At the PET-MAD-S 1.6 (machine-learned potential) level, tetragonal Al$_4$InP$_4$Sb in #82 shows a formation energy of -0.54 eV/atom.

At the HSE06 level, ZrCuSiAs-type LaZnAsO shows a formation energy of -2.02 eV/atom.

According to OFR2, 1T-palladium diselenide (uniaxial strain ε = +1% along [0001]) has a density of states within about 0.2 eV of the Fermi level of 0.403 states/eV per atom, a mean Fermi velocity of 5.207 10⁵ m/s, an energy relative to the unstrained cell of 0.172 meV/atom and a uniaxial stress, positive in tension of 0.459 GPa.

At the r2SCAN+D4 level, orthorhombic Na$_2$CdI$_4$ in #65 shows a lowest optical phonon at the zone centre (negative if imaginary) of 39.84 cm⁻¹, a mean electronic relative permittivity of 3.643 and a long-wavelength refractive index (mean over directions) of 1.909.

At the WC level, hexagonal Ca$_4$N$_2$ClI in #187 (uniaxial strain ε = -3% along [11$\bar{2}$0]) shows a computed smallest direct gap of 2.265 eV.

According to HSE06, Li5CuO4 in C2/m (-1.5% biaxial strain in the (100) plane, other dimensions held) has a computed band gap of 2.82 eV.

According to HSE06, monoclinic B$_4$N$_2$AsP in #6 (remark: doubtful) has a computed band gap of 0.44 eV.

According to r2SCAN, cubic TaCr$_2$Mn in #216 (+2.4% biaxial strain in (111), no Poisson relaxation) has a lowest optical phonon at the zone centre (negative if imaginary) of 202.5 cm⁻¹.

According to PBEsol, orthorhombic VRu$_3$O$_8$ in #71 has a volume of 10.2 Å³/atom.

According to r2SCAN, tetragonal Al$_2$CS in #115 has a formation energy of -0.71 eV/atom.

According to r2SCAN, rutile GeO2 in P42/mnm (+1.8% shear strain between [001] and [100]) has a mean distance to the nearest neighbour of 1.868 Å, a shortest distance from O to its first shell of neighbours of 1.868 Å and a longest distance from O to its first shell of neighbours of 1.908 Å.

According to PBEsol, cubic NiS$_2$ (nickel disulphide) in #205 (lattice fixed to that of AgS$_2$) has a magnetic moment of 0.32 μB/atom.

According to r2SCAN, trigonal InGa$_3$AsSb$_3$ in #156 has a volume of 28.9 Å³/atom.

According to HSE06, orthorhombic AuCuSb$_2$ in #38 has a density of states within about 0.2 eV of the Fermi level of 0.283 states/eV per atom and a mean Fermi velocity of 8.593 10⁵ m/s.

According to r2SCAN+SOC, orthorhombic Rh$_5$Sn$_3$ in #65 has a density of states within about 0.2 eV of the Fermi level of 0.535 states/eV per atom.

At the OFR2 level, tetragonal SrHfPd$_2$ in #123 shows a density of states within about 0.2 eV of the Fermi level of 0.587 states/eV per atom and a mean Fermi velocity of 4.459 10⁵ m/s.

At the DSH level, rhombohedral MgHfO$_3$ (magnesium hafnate) in #155 shows a computed smallest direct gap of 7.160 eV.

At the AM05 level, Ti3Pt3GeSi2 in Imm2 (remark: doubtful: it includes the strain energy of another functional's geometry) shows a formation energy of -0.94 eV/atom.

At the HSE06 level, LuTaO4 in Cmc21 shows a formation energy of -3.27 eV/atom.

At the LDA level, tetragonal MgAs$_2$ in #98 (remark: without LO-TO splitting) shows a highest zone-center phonon of 304 cm-1.

At the r2SCAN+D4 level, Al5P3Sb2 in I-4m2 shows a formation energy of -0.47 eV/atom.

According to r2SCAN, tetragonal VNi$_8$ in #139 has a volume of 10.6 Å³/atom.

According to PBEsol, In2SbBi in I-42d has a bulk modulus of 39 GPa.

According to PBEsol, Pt3Ag2Cu in P-3m1 (-2% uniaxial strain along [11-20]) has a computed band gap of 0.00 eV.